Computed values

CuS2Sb (#15) by r²SCAN => bulk over shear modulus 1.79, longitudinal sound speed 3.38 km/s, transverse sound speed 1.91 km/s, mean sound speed 2.13 km/s, Debye temperature 228 K, minimum lattice thermal conductivity 0.52 W/(m K) [experiment: CuS2Sb (Pnma): longitudinal speed of sound = 3.13 km/s (single crystal, ultrasound)]
CaLaSi3 (Cmcm) by r²SCAN (remark: metallic, and in good metals electrons carry most of the heat) => bulk over shear modulus 1.52, longitudinal sound speed 5.93 km/s, transverse sound speed 3.51 km/s, mean sound speed 3.89 km/s, Debye temperature 410 K, minimum lattice thermal conductivity 0.91 W/(m K)
C16H20NiO10 (#2) by r2SCAN+rVV10 => bulk over shear modulus 2.32, longitudinal sound speed 4.67 km/s, transverse sound speed 2.44 km/s, mean sound speed 2.73 km/s, Debye temperature 401 K, minimum lattice thermal conductivity 1.3 W/(m K)
Ba2ClP (#166) by r2SCAN+rVV10 => bulk over shear modulus 1.73, longitudinal sound speed 3.73 km/s, transverse sound speed 2.13 km/s, mean sound speed 2.37 km/s, Debye temperature 216 K, minimum lattice thermal conductivity 0.42 W/(m K)
CoSiSm (#129) by r²SCAN (remark: metallic, and in good metals electrons carry most of the heat) => bulk over shear modulus 1.67, longitudinal sound speed 4.49 km/s, transverse sound speed 2.59 km/s, mean sound speed 2.87 km/s, Debye temperature 324 K, minimum lattice thermal conductivity 0.77 W/(m K)
LaSbZr (#129) by r2SCAN+rVV10 (remark: metallic, and in good metals electrons carry most of the heat) => bulk over shear modulus 1.99, longitudinal sound speed 4.28 km/s, transverse sound speed 2.34 km/s, mean sound speed 2.61 km/s, Debye temperature 256 K, minimum lattice thermal conductivity 0.54 W/(m K)
CMn2Si2Sr2 (#12) by r²SCAN (remark: metallic, and in good metals electrons carry most of the heat) => bulk over shear modulus 1.21, longitudinal sound speed 5.56 km/s, transverse sound speed 3.48 km/s, mean sound speed 3.84 km/s, Debye temperature 426 K, minimum lattice thermal conductivity 0.97 W/(m K)
AgMg4Pd2Pt (#166) by r²SCAN (remark: metallic, and in good metals electrons carry most of the heat) => bulk over shear modulus 3.28, longitudinal sound speed 4.23 km/s, transverse sound speed 1.97 km/s, mean sound speed 2.22 km/s, Debye temperature 261 K, minimum lattice thermal conductivity 0.71 W/(m K)
IrNi3 (#59) by r²SCAN (remark: metallic, and in good metals electrons carry most of the heat) => bulk over shear modulus 3.04, longitudinal sound speed 5.19 km/s, transverse sound speed 2.48 km/s, mean sound speed 2.79 km/s, Debye temperature 367 K, minimum lattice thermal conductivity 1.1 W/(m K)
MnO6TiW (#163) by r2SCAN+U => bulk over shear modulus 2.05, longitudinal sound speed 5.96 km/s, transverse sound speed 3.24 km/s, mean sound speed 3.61 km/s, Debye temperature 478 K, minimum lattice thermal conductivity 1.4 W/(m K)
HfN6Ti4 (#63) by r²SCAN (remark: metallic, and in good metals electrons carry most of the heat) => bulk over shear modulus 1.58, longitudinal sound speed 8.50 km/s, transverse sound speed 4.98 km/s, mean sound speed 5.52 km/s, Debye temperature 762 K, minimum lattice thermal conductivity 2.2 W/(m K)
LaO6PtSb (#149) by r²SCAN => bulk over shear modulus 2.78, longitudinal sound speed 5.52 km/s, transverse sound speed 2.72 km/s, mean sound speed 3.05 km/s, Debye temperature 378 K, minimum lattice thermal conductivity 1.1 W/(m K)
Mg2Rh3Y (#164) by r²SCAN (remark: metallic, and in good metals electrons carry most of the heat) => bulk over shear modulus 2.26, longitudinal sound speed 5.07 km/s, transverse sound speed 2.67 km/s, mean sound speed 2.99 km/s, Debye temperature 350 K, minimum lattice thermal conductivity 0.89 W/(m K)
ilmenite-type ZnSiO3 (R-3) by r²SCAN => bulk over shear modulus 2.79, longitudinal sound speed 7.79 km/s, transverse sound speed 3.83 km/s, mean sound speed 4.30 km/s, Debye temperature 617 K, minimum lattice thermal conductivity 2.0 W/(m K)
InLa5Zn4 (#123) by r²SCAN (remark: metallic, and in good metals electrons carry most of the heat) => bulk over shear modulus 2.02, longitudinal sound speed 3.55 km/s, transverse sound speed 1.94 km/s, mean sound speed 2.16 km/s, Debye temperature 214 K, minimum lattice thermal conductivity 0.46 W/(m K)
As22Ba13Si6Sn8 (#121) by r2SCAN+rVV10 => bulk over shear modulus 2.01, longitudinal sound speed 3.46 km/s, transverse sound speed 1.89 km/s, mean sound speed 2.11 km/s, Debye temperature 204 K, minimum lattice thermal conductivity 0.43 W/(m K)
In2Sr3Zn (#65) by r²SCAN (remark: metallic, and in good metals electrons carry most of the heat) => bulk over shear modulus 2.44, longitudinal sound speed 3.08 km/s, transverse sound speed 1.58 km/s, mean sound speed 1.77 km/s, Debye temperature 166 K, minimum lattice thermal conductivity 0.34 W/(m K)
Au2CrFeS4 (#164) by r²SCAN => bulk over shear modulus 2.56, longitudinal sound speed 4.42 km/s, transverse sound speed 2.24 km/s, mean sound speed 2.51 km/s, Debye temperature 285 K, minimum lattice thermal conductivity 0.72 W/(m K)
F4Pd (#43) by r²SCAN => bulk over shear modulus 1.87, longitudinal sound speed 3.75 km/s, transverse sound speed 2.09 km/s, mean sound speed 2.33 km/s, Debye temperature 299 K, minimum lattice thermal conductivity 0.82 W/(m K)
BaNiO5Sm2 (#71) by r2SCAN+U => bulk over shear modulus 2.01, longitudinal sound speed 5.57 km/s, transverse sound speed 3.05 km/s, mean sound speed 3.40 km/s, Debye temperature 416 K, minimum lattice thermal conductivity 1.1 W/(m K)
Ni2P4Sr3Zn2 (#164) by r²SCAN (remark: metallic, and in good metals electrons carry most of the heat) => bulk over shear modulus 1.67, longitudinal sound speed 5.41 km/s, transverse sound speed 3.12 km/s, mean sound speed 3.47 km/s, Debye temperature 380 K, minimum lattice thermal conductivity 0.88 W/(m K)
Pd2Cu9Au (P4/mmm) by r²SCAN (remark: metallic, and in good metals electrons carry most of the heat) => bulk over shear modulus 2.96, longitudinal sound speed 4.74 km/s, transverse sound speed 2.29 km/s, mean sound speed 2.57 km/s, Debye temperature 329 K, minimum lattice thermal conductivity 0.96 W/(m K)
BiTeTh (#129) by r2SCAN+rVV10 (remark: metallic, and in good metals electrons carry most of the heat) => bulk over shear modulus 2.30, longitudinal sound speed 3.37 km/s, transverse sound speed 1.77 km/s, mean sound speed 1.98 km/s, Debye temperature 187 K, minimum lattice thermal conductivity 0.39 W/(m K)
Al4AuRuY2 (#38) by r²SCAN (remark: metallic, and in good metals electrons carry most of the heat) => bulk over shear modulus 1.89, longitudinal sound speed 5.07 km/s, transverse sound speed 2.82 km/s, mean sound speed 3.14 km/s, Debye temperature 348 K, minimum lattice thermal conductivity 0.83 W/(m K)
B2H2Mn4O18Si4Sn (#2) by r2SCAN+U => bulk over shear modulus 2.33, longitudinal sound speed 7.08 km/s, transverse sound speed 3.70 km/s, mean sound speed 4.14 km/s, Debye temperature 555 K, minimum lattice thermal conductivity 1.6 W/(m K)
Co2GeY6 (#71) by r²SCAN (remark: metallic, and in good metals electrons carry most of the heat) => bulk over shear modulus 2.01, longitudinal sound speed 4.16 km/s, transverse sound speed 2.28 km/s, mean sound speed 2.54 km/s, Debye temperature 260 K, minimum lattice thermal conductivity 0.57 W/(m K)
BiNb5 (#65) by r²SCAN (remark: metallic, and in good metals electrons carry most of the heat) => bulk over shear modulus 4.52, longitudinal sound speed 4.67 km/s, transverse sound speed 1.93 km/s, mean sound speed 2.18 km/s, Debye temperature 243 K, minimum lattice thermal conductivity 0.67 W/(m K)
CFe2GaSc (#63) by r²SCAN (remark: metallic, and in good metals electrons carry most of the heat) => bulk over shear modulus 2.57, longitudinal sound speed 5.84 km/s, transverse sound speed 2.96 km/s, mean sound speed 3.31 km/s, Debye temperature 418 K, minimum lattice thermal conductivity 1.2 W/(m K)
P2Sr (#14) by r²SCAN => bulk over shear modulus 1.55, longitudinal sound speed 4.81 km/s, transverse sound speed 2.84 km/s, mean sound speed 3.14 km/s, Debye temperature 322 K, minimum lattice thermal conductivity 0.69 W/(m K)
Ag4Au2La3 (#12) by r²SCAN (remark: metallic, and in good metals electrons carry most of the heat) => bulk over shear modulus 4.16, longitudinal sound speed 3.05 km/s, transverse sound speed 1.30 km/s, mean sound speed 1.47 km/s, Debye temperature 151 K, minimum lattice thermal conductivity 0.37 W/(m K)
CdCuGaS3 (#8) by r²SCAN => bulk over shear modulus 2.68, longitudinal sound speed 4.93 km/s, transverse sound speed 2.46 km/s, mean sound speed 2.76 km/s, Debye temperature 300 K, minimum lattice thermal conductivity 0.73 W/(m K)
SrGa2As2 (P2/m) by r²SCAN => bulk over shear modulus 1.40, longitudinal sound speed 4.65 km/s, transverse sound speed 2.81 km/s, mean sound speed 3.11 km/s, Debye temperature 319 K, minimum lattice thermal conductivity 0.68 W/(m K)